DFT results

Formula	System	Method	Remark	Length of the shortest adsorbate-to-surface Cl-Ti bond [Å]
Cl2 adsorbed on bare TiN(111), ending in Ti	coverage 1.08 per nm², reacted: split into 2 × Cl (on Ti), 1 Cl-Cl bond opened	r2SCAN+rVV10	the slab's magnetism is unchecked; the slab's magnetism is probably much exaggerated	2.49
ClF3 adsorbed on bare Ti(0001)	coverage 0.84 per nm², reacted: split into Cl (on Ti) and 3 × F (on Ti), 3 Cl-F bonds opened	rev-vdW-DF2	the program warned about an electronic state	2.47